Calculated properties

With r²SCAN, we obtain for the (110) zinc-blende gallium(III) phosphide surface (No. 216) (11.7 Å thick film) (remark: doubtful: it includes the strain energy of another functional's geometry) a surface energy of 0.91 J/m². In experiments on the (110) surface of GaP (F-43m), the surface energy is 0.94 J/m² ((110) face, fracture energy, fracture experiments).
With GGA-PBEsol, we obtain for the (001) bcc niobium metal surface (4.9 Å thick film) a surface energy of 2.47 J/m². Experiment gives Nb (Im-3m) a mean surface energy of 2.1 J/m² (high temperature, printed temperature unit doubtful).
Calculations on the (010) MoPt2-type VNi₂ surface (3.5 Å thick film) with GGA-PBEsol yield a surface energy of 3.22 J/m².
With PBE+D4, we obtain for the (11-20) surface of InGa2AsSb2 (P3m1) (6.5 Å film) (remark: doubtful: it includes the strain energy of another functional's geometry) a surface energy of 0.69 J/m².
With MACE-MPA-0 (machine-learned potential), we obtain for the (100) monoclinic ordered Hf₀.₄Zr₀.₆N surface (No. 12) (4.6 Å thick film) a surface energy of 2.49 J/m².
With revPBE+D3(BJ), we obtain for the (001) rutile stannic oxide surface (8.1 Å thick film) a surface energy of 2.23 J/m².
Calculations on the (110) cubic indium(III) phosphide surface (No. 216) (10.4 Å thick film) with PBE+D4 (remark: doubtful: it includes the strain energy of another functional's geometry) yield a surface energy of 0.82 J/m². When it is measured, the surface energy is 0.86 J/m² (single crystal, (110) face, indentation bend fracture).
With LDA, we obtain for the (112̄0) trigonal ordered Mg₀.₅Cd₀.₅Te surface (No. 156) (9.1 Å thick film) a surface energy of 0.36 J/m².
With GGA-PBEsol, we obtain for the (0001) surface plane of hexagonal Mn₃Sn intermetallic (No. 194) (6.4 Å thick film) a surface energy of 1.93 J/m².
Calculations on the (100) surface of YNi2Si2 (I4/mmm) (3.9 Å film) with GGA-PBEsol yield a surface energy of 1.97 J/m².
With GGA-PBEsol, we obtain for the (101̄0) surface plane of hexagonal HfCoGa intermetallic (No. 189) (6.0 Å thick film) a surface energy of 2.47 J/m².
With PET-OMAD-S (machine-learned potential), we obtain for the (010) surface of In3Ga2As5 (Cm) (4.2 Å film) a surface energy of 0.49 J/m².